Crystal; Symmetry; Case; expt.; Theory; Remark; Result
Cu5Al2Si; I4/mmm; -; -; DFT-PBEsol; -; formation energy -0.11 eV/atom
ZrTiMo₂Si₄; Pmm2; Hf_Zr, 1-in-4 replacement; -; optB88-vdW; -; density of states within about 0.4 eV of the Fermi level 0.711 states/eV per atom
NaBe₄As₃; P4/mmm; V_As⁰ (4-fold site), periodic cell with 64 atoms; -; DFT-r2SCAN; -; "mean outward shift of the defect site's first shell of neighbours -0.066 Å; largest shift of a host atom 0.175 Å"
Ta₃NbNi₁₆Al₄; P-43m; -; -; r2SCAN+rVV10; -; density of states within about 0.4 eV of the Fermi level 0.766 states/eV per atom
ScPd2AgGa2; P-3m1; (10-10) surface, 7.6 Å film; -; DFT (LDA); doubtful: it includes the strain energy of another functional's geometry; surface energy 1.84 J/m2
CdHg₄Se₂Te₃; I-4m2; (100) slab, thickness t = 6.8 Å; -; DFT-PBEsol; -; calculated smallest direct gap 0.517 eV
YCu₄P₂; P4₂/mnm; (001) slab, thickness t = 3.7 Å; -; PET-OMat-S (machine-learned potential); -; surface energy 1.17 J/m2
PdAu3Sn6; P3m1; (11-20) surface, 4.5 Å film; -; DFT-r2SCAN; -; work function 4.47 eV
WCl₄; C2/m; -; formation enthalpy = -443.1 kJ/mol (298 K); r2SCAN+D3(BJ); -; formation energy -1.07 eV/atom
Cs₃RbSn₄Bi₄; Cm; -; -; PET-OMat-S+D3(BJ) (machine-learned potential); -; bulk modulus 21 GPa
TaW₂MoN₄; P-6m2; -; -; AM05; -; density of states within about 0.2 eV of the Fermi level 0.339 states/eV per atom
ZnTiSiO₅; Cc; Sb_Si, 1-in-4 replacement; -; DFT (LDA); -; "calculated widest gap near the Fermi level 1.715 eV; calculated gap between filled and empty levels 0.161 eV"
Rh4InSe8; F-43m; -; -; DFT-HSE06; -; calculated band gap 0.00 eV
BaInGaO4; Imma; -; -; DFT-r2SCAN; doubtful; hole mass (harmonic mean over directions) 2.590 m_e
Mg2RhAl3; P63/mmc; (10-10) surface, 9.1 Å film; -; DFT-PBEsol; -; surface energy 1.05 J/m2
CdGaSbSe; R3m; (11-20) surface, 10.8 Å film; -; PET-OMAD-S (machine-learned potential); -; surface energy 0.40 J/m2
MgZr₃; P4/mmm; -; -; DFT-r2SCAN; -; density of states within about 0.4 eV of the Fermi level 0.925 states/eV per atom
PdNi2; Immm; (100) surface, 6.5 Å film; -; DFT-PBEsol; -; surface energy 2.28 J/m2
PdCrO₄; I4₁md; Mo_Cr, 1-in-4 replacement; -; DFT-HSE06; -; "density of states within about 0.4 eV of the Fermi level 0.050 states/eV per atom; spin polarisation near the Fermi level 82.46 %; net spin moment of the cell 8 μB; largest spin moment on one atom 2.501 μB"
MgNbZn₂; P4/mmm; (110) slab, thickness t = 4.1 Å; -; DFT-HSE06; doubtful: it includes the strain energy of another functional's geometry; surface energy 1.30 J/m2
cubic BaMoO₃; -; Te_Mo, dopant: Te, 25%; -; DFT-r2SCAN; doubtful: the cell's symmetry or starting geometry may have kept it from a lower structure; "lattice constant a 4.109 Å; mean distance from the doped site to its 6 nearest neighbours 2.116 Å; change in volume per atom 5.330 %"
Nb₂CuC MAX phase; -; (11-20) slab, thickness t = 6.2 Å; -; DFT-PBEsol; -; density of states within about 0.2 eV of the Fermi level 0.749 states/eV per atom
NpSb₂; Cmce; (110) slab, thickness t = 8.6 Å; -; DFT-PBEsol; -; surface energy 0.79 J/m2
SnGe₂SeTe₂; Cm; (010) slab, thickness t = 8.3 Å; -; DFT-PBEsol; -; "mean distance to the nearest neighbour 2.767 Å; distance between the film's outermost nuclei 6.671 Å; shortest distance between two atoms 2.629 Å"
4Hb-TaSe₂; P6₃/mmc; Ni_Ta (site 2 of 2), 1-in-12 replacement; -; DFT-HSE06; doubtful: the cells may be in different spin or electronic states, so their differences needn't come from the stated change; "density of states within about 0.4 eV of the Fermi level 0.340 states/eV per atom; spin polarisation near the Fermi level -9.02 %; net spin moment of the cell 4.658 μB"
BaCaY₄O₈; F-43m; -; -; DFT-r2SCAN; -; calculated band gap 4.31 eV
Mg2ScSn3; -; (100) film, about 9 Å thick ({110} on the underlying tetragonal axes), with Zn for the outermost Mg; -; HISS; -; calculated band gap 0.00 eV
CrAl₃; P6₃/mmc; (0001) slab, thickness t = 4.5 Å; -; TM; -; net magnetic moment 0.76 μB/atom
Cd₄ZnSe₂Te₃; Imm2; V_Cd⁰ (site 3 of 4), pure-element reservoirs, 30-atom supercell; -; r2SCAN+D4; doubtful: it includes the strain energy of another functional's geometry; formation energy 2.94 eV
Mg₂CdZnSe₄; I-42m; -; -; DFT-PBEsol; -; mean electron effective mass 0.13 m_e
Hf₆TiMoC₆N₂; Imm2; -; -; DFT-PBEsol; -; volume 11.5 Å³/atom
Sr₅Sn₂; C2/c; -; -; DFT-PBEsol; -; density of states within about 0.4 eV of the Fermi level 0.631 states/eV per atom